Calculated properties

Crystal & Symmetry & Method & Atomic volume [Å³ per atom] \\
\hline
Tl$_{3}$NbO$_{4}$ & I$\bar{4}$3m, No. 217 & r²SCAN & 20.2 \\